{"formula": "MgO", "sg": "Fm-3m", "case": "As on Mg's site, neutral, 1 unpaired electron, 1e20 defects/cm³", "xc": "PBEsol (partly with r2SCAN force constants) + T-matrix and Boltzmann transport", "remark": "the same calculation in r2SCAN missed its lab check; leaves out scattering by the defect's spin or reorientation", "mean phonon relaxation rate due to defect scattering at 2 THz [ns⁻¹]": 2.4, "mean phonon relaxation rate due to defect scattering at 3 THz [ns⁻¹]": 53, "mean phonon relaxation rate due to defect scattering at 4 THz [ns⁻¹]": 110, "mean phonon relaxation rate due to defect scattering at 6 THz [ns⁻¹]": 140, "mean phonon relaxation rate due to defect scattering at 8 THz [ns⁻¹]": 120, "mean phonon relaxation rate due to defect scattering at 12 THz [ns⁻¹]": 170}
{"formula": "GaAs", "case": "Nb on the Ga site, defect charge +1, spin moment 1 μ_B, 1×10²⁰ defects per cm³, phonon-electron scattering not included", "xc": "r2SCAN + T-matrix and Boltzmann transport", "remark": "this method missed its lab check on dopants that give free carriers; the defect's scattering is probably a little low; leaves out scattering by the defect's spin or reorientation; sensitive to a small gap between the defect's levels", "mean phonon relaxation rate due to defect scattering at 0.5 THz [ns⁻¹]": 0.092, "mean phonon relaxation rate due to defect scattering at 1 THz [ns⁻¹]": 2.2, "mean phonon relaxation rate due to defect scattering at 1.5 THz [ns⁻¹]": 22, "mean phonon relaxation rate due to defect scattering at 2 THz [ns⁻¹]": 89, "mean phonon relaxation rate due to defect scattering at 3 THz [ns⁻¹]": 46, "mean phonon relaxation rate due to defect scattering at 4 THz [ns⁻¹]": 9.6}
{"formula": "sapphire (Al2O3)", "case": "vanadium on the Al site, q = +2, n_def = 1 × 10²⁰ cm⁻³, no scattering by free carriers", "xc": "HSE06 (partly with r2SCAN force constants) + T-matrix and Boltzmann transport", "remark": "the same calculation in r2SCAN missed its lab check on dopants that give free carriers; the defect's scattering is probably a little low", "mean phonon relaxation rate due to defect scattering at 2 THz [ns⁻¹]": 0.57, "mean phonon relaxation rate due to defect scattering at 3 THz [ns⁻¹]": 3.7, "mean phonon relaxation rate due to defect scattering at 4 THz [ns⁻¹]": 19, "mean phonon relaxation rate due to defect scattering at 6 THz [ns⁻¹]": 190, "mean phonon relaxation rate due to defect scattering at 8 THz [ns⁻¹]": 150, "mean phonon relaxation rate due to defect scattering at 12 THz [ns⁻¹]": 140}
{"formula": "B3 AlP", "case": "interstitial Mg, q = +2, n_def = 1 × 10²⁰ cm⁻³, no scattering by free carriers", "xc": "HSE06 (partly with r2SCAN force constants) + T-matrix and Boltzmann transport", "remark": "the same calculation in r2SCAN missed its lab check on dopants that give free carriers; the defect's scattering is probably a little low", "mean phonon relaxation rate due to defect scattering at 1 THz [ns⁻¹]": 0.063, "mean phonon relaxation rate due to defect scattering at 1.5 THz [ns⁻¹]": 0.39, "mean phonon relaxation rate due to defect scattering at 2 THz [ns⁻¹]": 1.5, "mean phonon relaxation rate due to defect scattering at 3 THz [ns⁻¹]": 14, "mean phonon relaxation rate due to defect scattering at 4 THz [ns⁻¹]": 69, "mean phonon relaxation rate due to defect scattering at 6 THz [ns⁻¹]": 150}
{"formula": "cubic BAs", "case": "interstitial P, q = +1, n_def = 1 × 10²⁰ cm⁻³, no scattering by free carriers", "xc": "HSE06 (partly with r2SCAN force constants) + T-matrix and Boltzmann transport", "remark": "the same calculation in r2SCAN missed its lab check on dopants that give free carriers; from a small supercell, whose images affect the defect strongly", "mean phonon relaxation rate due to defect scattering at 1.5 THz [ns⁻¹]": 38, "mean phonon relaxation rate due to defect scattering at 2 THz [ns⁻¹]": 350, "mean phonon relaxation rate due to defect scattering at 3 THz [ns⁻¹]": 51, "mean phonon relaxation rate due to defect scattering at 4 THz [ns⁻¹]": 91, "mean phonon relaxation rate due to defect scattering at 6 THz [ns⁻¹]": 85, "mean phonon relaxation rate due to defect scattering at 8 THz [ns⁻¹]": 76}
{"formula": "GaN", "case": "Au on the Ga site, q = -2, n_def = 1 × 10²⁰ cm⁻³, no scattering by free carriers", "xc": "r2SCAN + T-matrix and Boltzmann transport", "remark": "this method missed its lab check on dopants that give free carriers; the defect's scattering is probably a little low", "mean phonon relaxation rate due to defect scattering at 1 THz [ns⁻¹]": 0.91, "mean phonon relaxation rate due to defect scattering at 1.5 THz [ns⁻¹]": 93, "mean phonon relaxation rate due to defect scattering at 2 THz [ns⁻¹]": 160, "mean phonon relaxation rate due to defect scattering at 3 THz [ns⁻¹]": 27, "mean phonon relaxation rate due to defect scattering at 4 THz [ns⁻¹]": 92, "mean phonon relaxation rate due to defect scattering at 6 THz [ns⁻¹]": 87}
{"formula": "GaP", "case": "Cr on the Ga site, charge state -1, 4 unpaired electrons, free-carrier scattering neglected, defect concentration 1 × 10²⁰ cm⁻³", "xc": "HSE06 (partly with r2SCAN force constants) + T-matrix and Boltzmann transport", "remark": "the same calculation in r2SCAN missed its lab check on dopants that give free carriers; the defect's scattering is probably a little low; leaves out scattering by the defect's spin or reorientation; rough, as its electronic state depends on the k-points", "mean phonon relaxation rate due to defect scattering at 0.5 THz [ns⁻¹]": 0.20, "mean phonon relaxation rate due to defect scattering at 1 THz [ns⁻¹]": 5.6, "mean phonon relaxation rate due to defect scattering at 1.5 THz [ns⁻¹]": 94, "mean phonon relaxation rate due to defect scattering at 2 THz [ns⁻¹]": 120, "mean phonon relaxation rate due to defect scattering at 3 THz [ns⁻¹]": 66}
{"formula": "zinc-blende InP", "sg": "F-43m", "case": "interstitial C, charge +2, no free-carrier scattering, 1e20 defects/cm³", "xc": "HSE06 (partly with r2SCAN force constants) + T-matrix and Boltzmann transport", "remark": "the same calculation in r2SCAN missed its lab check on dopants that give free carriers; the defect's scattering is probably a little low; from a small supercell, whose images affect the defect strongly", "mean phonon relaxation rate due to defect scattering at 0.5 THz [ns⁻¹]": 0.29, "mean phonon relaxation rate due to defect scattering at 1 THz [ns⁻¹]": 21, "mean phonon relaxation rate due to defect scattering at 1.5 THz [ns⁻¹]": 110, "mean phonon relaxation rate due to defect scattering at 2 THz [ns⁻¹]": 64, "mean phonon relaxation rate due to defect scattering at 3 THz [ns⁻¹]": 72}
{"formula": "rhombohedral ZnInGaO4", "sg": "R3m", "case": "Co on the Zn site, ordered supercell, q = 0, 3 unpaired spins, defect density 1e20 cm⁻³", "xc": "PBEsol (partly with r2SCAN force constants) + T-matrix and Boltzmann transport", "remark": "the same calculation in r2SCAN missed its lab check; leaves out scattering by the defect's spin or reorientation; the real, disordered material conducts heat much less well; sensitive to a small gap between the defect's levels", "mean phonon relaxation rate due to defect scattering at 0.5 THz [ns⁻¹]": 0.00062, "mean phonon relaxation rate due to defect scattering at 1 THz [ns⁻¹]": 0.012, "mean phonon relaxation rate due to defect scattering at 1.5 THz [ns⁻¹]": 0.088, "mean phonon relaxation rate due to defect scattering at 2 THz [ns⁻¹]": 0.33, "mean phonon relaxation rate due to defect scattering at 3 THz [ns⁻¹]": 6.8, "mean phonon relaxation rate due to defect scattering at 4 THz [ns⁻¹]": 7.6}